Computed values

compound & space group & theory & net magnetic moment μ [μB/atom] \\
\hline
strontium mononitride & Immm & r2SCAN & 0.0 \\
Cs$_{4}$SnCl$_{6}$ & R$\bar{3}$c & r2SCAN & 0.0 \\
CsCrP$_{2}$S$_{7}$ & C2 & PBE & 0.0 \\
HgNiS2 & C2/m & r2SCAN+rVV10 & 0.0 \\
RbCuRu$_{2}$O$_{6}$ & P$\bar{1}$ & r2SCAN+rVV10 & 0.0 \\
actinium sulfide & Pnma & r2SCAN+rVV10 & 0.0 \\
CuAuTe$_{4}$ & P2/c & r2SCAN+rVV10 & 0.0 \\
NbVO$_{4}$ & P2$_{1}$2$_{1}$2$_{1}$ & HSE06+D3 & 0.3 \\
ScIr2Si2 & Pbcm & r2SCAN & 0.0 \\
orthorhombic RuCrSr2O6 & Cmc2_1 & r2SCAN+U & 0.0 \\
LaPd5Al2 & I4/mmm & PBE & 0.0 \\
Ti$_{3}$Ni$_{4}$ & R$\bar{3}$ & PBE & 0.0 \\